DFT results

r²SCAN run on Ag2Zn2Al (space group C2/c) finished: ΔEf = -0.03 eV/atom
r²SCAN run on LiMgPd2 (space group Fm-3m) finished: ΔEf = -0.59 eV/atom
HSE06 run on NaDyW2O8 (space group P2/c) finished: ΔEf = -2.55 eV/atom
optB86b-vdW run on Hf2PSe2 (space group R-3m) finished: ΔEf = -1.34 eV/atom